Compound	System	Functional	Remark	Result
a-SiCN:H (39 at.% H, Si₃₆N₂₂C₂₈H₅₄)	one NO molecule	PBE0-D3(BJ) on r2SCAN+rVV10 geometries	not checked against measurements; the glass is a bond-switching model; the search can miss sites where the gas takes an electron or reacts	insertion energy at the most favorable site (from the gas phase, negative when bound, median across 5 cells) -0.25 eV
amorphous Si₂₈B₂₄N₅₄C₈H₁₀ cell representing SiBCN with 8 at.% H	one triplet O2 molecule	r2SCAN on r2SCAN+rVV10 geometries	not checked against measurements; the glass is a bond-switching model; the search can miss sites where the gas takes an electron or reacts; in some cells counted from a lower form of the glass, or another electronic state may be lower, or a lower site may be missing	insertion energy at the most favorable site (from the gas phase, negative when bound, median across 5 cells) -0.12 eV
amorphous ZrO2	one N2 molecule	r2SCAN on r2SCAN+rVV10 geometries	not checked against measurements; a learned potential made the glass; for the intact gas, which may also react with the glass	insertion energy at the most favorable site (from the gas phase, negative when bound, median across 5 cells) 1.46 eV
amorphous SiO₂ containing one OH for every six silicon atoms (simulated as Si₃₆O₇₅H₆)	one H2O molecule	r2SCAN on r2SCAN+rVV10 geometries	not checked against measurements; the glass is a bond-switching model	insertion energy at the most favorable site (from the gas phase, negative when bound, median across 5 cells) -0.60 eV
phosphosilicate glass with one P to eight Si (modelled as Si32P4O74)	one Ne atom	r2SCAN on r2SCAN+rVV10 geometries	not checked against measurements; the glass is a bond-switching model	insertion energy at the most favorable site (from the gas phase, negative when bound, median across 5 cells) -0.06 eV
amorphous organosilicate dielectric (SiCOH) with a CH₂ bridge fraction of 0.25 (model composition Si₃₂C₁₆O₄₈H₃₂)	one Ne atom	r2SCAN on r2SCAN+rVV10 geometries	not checked against measurements; the glass is a bond-switching model	insertion energy at the most favorable site (from the gas phase, negative when bound, median across 5 cells) -0.06 eV
Si₂N₂O with an amorphous structure	one N2 molecule	rev-vdW-DF2 on r2SCAN+rVV10 geometries	not checked against measurements; a learned potential made the glass; for the intact gas, which may also react with the glass	insertion energy at the most favorable site (from the gas phase, negative when bound, median across 5 cells) 0.34 eV
densified glassy SiO₂	one Cl2 molecule	rev-vdW-DF2 on r2SCAN+rVV10 geometries	not checked against measurements; the glass is a bond-switching model; for the intact gas, which may also react with the glass	insertion energy at the most favorable site (from the gas phase, negative when bound, median across 5 cells) 0.42 eV
HfSiO₄ with an amorphous structure	one Ne atom	r2SCAN on r2SCAN+rVV10 geometries	not checked against measurements; a learned potential made the glass	insertion energy at the most favorable site (from the gas phase, negative when bound, median across 5 cells) -0.07 eV
organosilicate glass (SiCOH) in porous form (methyl:Si = 2:3, cell formula Si₂₇C₁₈O₄₅H₅₄)	one H2 molecule	r2SCAN+rVV10	not checked against measurements; the glass is a bond-switching model	insertion energy at the most favorable site (from the gas phase, negative when bound, median across 5 cells) -0.09 eV; energy of solution from the free gas into the most stable site, zero-point energy included (negative if bound, median of 5 simulation cells) -0.04 eV
amorphous hydrogenated carbon (a-C:H) containing 36 at.% hydrogen (C₉₆H₅₄ model)	one NH3 molecule	rev-vdW-DF2 on r2SCAN+rVV10 geometries	not checked against measurements; the glass is a bond-switching model; for the intact gas, which may also react with the glass	insertion energy at the most favorable site (from the gas phase, negative when bound, median across 5 cells) -0.44 eV
amorphous Ta2O5	one He atom	r2SCAN+rVV10	not checked against measurements; a learned potential made the glass	insertion energy at the most favorable site (from the gas phase, negative when bound, median across 5 cells) -0.02 eV; energy of solution from the free gas into the most stable site, zero-point energy included (negative if bound, median of 5 simulation cells) 0.01 eV
amorphous TiO2	one Ne atom	r2SCAN+rVV10	not checked against measurements; a learned potential made the glass	insertion energy at the most favorable site (from the gas phase, negative when bound, median across 5 cells) 0.16 eV; energy of solution from the free gas into the most stable site, zero-point energy included (negative if bound, median of 5 simulation cells) 0.19 eV
silicon (amorphous, hydrogenated, 10 at.% H, cell formula H₁₂Si₁₀₈)	one NO molecule	rev-vdW-DF2 on r2SCAN+rVV10 geometries	not checked against measurements; a learned potential made the glass; the search can miss sites where the gas takes an electron or reacts; for the intact gas, which may also react with the glass; in some cells the gas is partly an ion, which semilocal DFT favours	insertion energy at the most favorable site (from the gas phase, negative when bound, median across 5 cells) -0.29 eV
OSG (SiCOH) with one methyl group per Si atom (modeled as Si₂₂C₂₂O₃₃H₆₆)	one H2 molecule	r2SCAN on r2SCAN+rVV10 geometries	not checked against measurements; the glass is a bond-switching model	insertion energy at the most favorable site (from the gas phase, negative when bound, median across 5 cells) -0.03 eV
amorphous Si4O5N2	one H2O molecule	rev-vdW-DF2 on r2SCAN+rVV10 geometries	not checked against measurements; a learned potential made the glass; for the intact gas, which may also react with the glass	insertion energy at the most favorable site (from the gas phase, negative when bound, median across 5 cells) -0.58 eV
hydrogenated amorphous silicon carbonitride (SiCN:H) with 21% H (modelled as Si46N32C26H28)	one N2 molecule	PBE0-D3(BJ) on r2SCAN+rVV10 geometries	not checked against measurements; the glass is a bond-switching model; for the intact gas, which may also react with the glass; in some cells counted from a lower form of the glass	insertion energy at the most favorable site (from the gas phase, negative when bound, median across 5 cells) -0.25 eV
Al₂O₃ with an amorphous structure	one H2O molecule	rev-vdW-DF2 on r2SCAN+rVV10 geometries	not checked against measurements; a learned potential made the glass; for the intact gas, which may also react with the glass	insertion energy at the most favorable site (from the gas phase, negative when bound, median across 5 cells) -0.52 eV
amorphous silicon oxycarbide with 9% C and no H (modelled as Si42C10O64)	one Xe atom	rev-vdW-DF2 on r2SCAN+rVV10 geometries	not checked against measurements; the glass is a bond-switching model	insertion energy at the most favorable site (from the gas phase, negative when bound, median across 5 cells) -0.40 eV
amorphous MgSiO3	one H2 molecule	r2SCAN on r2SCAN+rVV10 geometries	not checked against measurements; a learned potential made the glass	insertion energy at the most favorable site (from the gas phase, negative when bound, median across 5 cells) -0.02 eV
ZrSiO₄ with an amorphous structure	one He atom	rev-vdW-DF2 on r2SCAN+rVV10 geometries	not checked against measurements; a learned potential made the glass	insertion energy at the most favorable site (from the gas phase, negative when bound, median across 5 cells) 0.02 eV
amorphous SiOCN with 11% H (modelled as Si40O40N18C10H14)	one NH3 molecule	r2SCAN+rVV10	not checked against measurements; the glass is a bond-switching model	insertion energy at the most favorable site (from the gas phase, negative when bound, median across 5 cells) -0.74 eV; energy of solution from the free gas into the most stable site, zero-point energy included (negative if bound, median of 5 simulation cells) -0.65 eV
OSG network (SiCOH) of composition Si₃₀C₁₀O₅₅H₃₀ with a third as many CH3 groups as silicon atoms	one CO2 molecule	r2SCAN on r2SCAN+rVV10 geometries	not checked against measurements; the glass is a bond-switching model	insertion energy at the most favorable site (from the gas phase, negative when bound, median across 5 cells) -0.16 eV
hydrogenated amorphous silicon nitride (SiN:H) with 20% H (modelled as Si44N62H26)	one NH3 molecule	rev-vdW-DF2 on r2SCAN+rVV10 geometries	not checked against measurements; the glass is a bond-switching model; for the intact gas, which may also react with the glass; in some cells counted from a lower form of the glass	insertion energy at the most favorable site (from the gas phase, negative when bound, median across 5 cells) -0.73 eV